| Crystal | Space group | Method | Result |
|---|---|---|---|
| K2Na4Co2O5 | P42/mnm | r2SCAN+U | quadrupole coupling size (Co) 42.1 MHz; highest NQR line (Co) 8.76 MHz |
| Ti3TaPd | C2/m, no. 12 | r²SCAN | quadrupole coupling size (Pd) 134 MHz; highest NQR line (Pd) 36.9 MHz |
| CuInZrTe3 | Cmcm, no. 63 | r2SCAN+rVV10 | quadrupole coupling size (In) 31.2 MHz; highest NQR line (In) 5.12 MHz; field gradient Vzz (Zr) -3.41 ×10²¹ V/m²; field gradient's asymmetry (Zr) 0.25; quadrupole coupling size (Zr) 14.5 MHz; highest NQR line (Zr) 4.30 MHz |
| In4Ga | P4/nbm, no. 125 | r²SCAN | quadrupole coupling size (Ga) 3.61 MHz; highest NQR line (Ga) 1.80 MHz |
| NiGaO3 | P-1, no. 2 | r2SCAN+U | quadrupole coupling size (Ga) 13.9 MHz; highest NQR line (Ga) 7.84 MHz |
| CaMnO3 | I4/mcm | r2SCAN+U | quadrupole coupling size (Mn) 11.0 MHz; highest NQR line (Mn) 3.18 MHz |
| Gd2O3 | R-3c | r²SCAN | quadrupole coupling size (O) 0.519 MHz; highest NQR line (O) 0.151 MHz |
| Mg3Ir2In3 | P-62m, no. 189 | r²SCAN | quadrupole coupling size (In) 210 MHz; highest NQR line (In) 32.4 MHz |
| SrNbO3 | R-3c, no. 167 | r²SCAN | quadrupole coupling size (Nb) 2.74 MHz; highest NQR line (Nb) 0.456 MHz; field gradient Vzz (O) 0.37 ×10²¹ V/m²; field gradient's asymmetry (O) 0.15; quadrupole coupling size (O) 0.231 MHz; highest NQR line (O) 0.069 MHz |
| CaGa2Al | Cmcm, no. 63 | r²SCAN | quadrupole coupling size (Ga) 12.6 MHz; highest NQR line (Ga) 6.64 MHz; field gradient Vzz (Al) 0.44 ×10²¹ V/m²; field gradient's asymmetry (Al) 0.88; quadrupole coupling size (Al) 1.56 MHz; highest NQR line (Al) 0.420 MHz |
| CsGaSe3 | P21/c | r2SCAN+rVV10 | quadrupole coupling size (Ga) 7.42 MHz; highest NQR line (Ga) 4.02 MHz |
| strontium nitride fluoride | I4_1/amd, no. 141 | r²SCAN | quadrupole coupling size (N) 0.512 MHz; highest NQR line (N) 0.384 MHz; field gradient Vzz (F) 0.31 ×10²¹ V/m²; field gradient's asymmetry (F) 0.00 |
| LaPdPt2 | P4/mmm | r²SCAN | quadrupole coupling size (Pd) 179 MHz; highest NQR line (Pd) 53.7 MHz |
| Cu2PtGa | Pmmn, no. 59 | r²SCAN | quadrupole coupling size (Ga) 12.5 MHz; highest NQR line (Ga) 6.26 MHz |
| Nb2Mn3Pd | Ama2, no. 40 | r²SCAN | quadrupole coupling size (Pd) 41.6 MHz; highest NQR line (Pd) 12.5 MHz |
| NaBaFeH6 | F-43m, no. 216 | r²SCAN | quadrupole coupling size (H) 0.061 MHz; highest NQR line (H) 0.050 MHz |
| C8H19ClGaN | P-1, no. 2 | r2SCAN+rVV10 | quadrupole coupling size (Ga) 59.1 MHz; highest NQR line (Ga) 29.8 MHz; field gradient Vzz (Cl) 14.7 ×10²¹ V/m²; field gradient's asymmetry (Cl) 0.01; quadrupole coupling size (Cl) 29.0 MHz; highest NQR line (Cl) 14.5 MHz |
| BaAg6Sb2 | P4/mmm, no. 123 | r²SCAN | quadrupole coupling size (Sb) 329 MHz; highest NQR line (Sb) 98.7 MHz |
| GdScGeH | I4/mmm | r²SCAN | quadrupole coupling size (Ge) 13.2 MHz; highest NQR line (Ge) 2.20 MHz; field gradient Vzz (H) -0.16 ×10²¹ V/m²; field gradient's asymmetry (H) 0.00; quadrupole coupling size (H) 0.011 MHz; highest NQR line (H) 0.009 MHz |
| Rh3GaAl2 | P4/mmm, no. 123 | r²SCAN | quadrupole coupling size (Al) 0.543 MHz; highest NQR line (Al) 0.163 MHz |
| La3Co2In3 | P-62m, no. 189 | r²SCAN | quadrupole coupling size (Co) 21.0 MHz; highest NQR line (Co) 4.29 MHz; field gradient Vzz (In) -11.1 ×10²¹ V/m²; field gradient's asymmetry (In) 0.58; quadrupole coupling size (In) 208 MHz; highest NQR line (In) 33.7 MHz |
| CuSH | P2_1, no. 4 | r2SCAN+rVV10 | quadrupole coupling size (H) 0.133 MHz; highest NQR line (H) 0.101 MHz; field gradient Vzz (S) 12.8 ×10²¹ V/m²; field gradient's asymmetry (S) 0.43; quadrupole coupling size (S) 21.6 MHz; highest NQR line (S) 11.1 MHz |
| ZrGeAs | P4/nmm, no. 129 | r²SCAN | quadrupole coupling size (Ge) 72.1 MHz; highest NQR line (Ge) 12.0 MHz; field gradient Vzz (As) 6.10 ×10²¹ V/m²; field gradient's asymmetry (As) 0.00; quadrupole coupling size (As) 45.9 MHz; highest NQR line (As) 22.9 MHz |
| Ta2Ni9Ge | P4/mmm, no. 123 | r²SCAN | quadrupole coupling size (Ge) 1.77 MHz; highest NQR line (Ge) 0.295 MHz |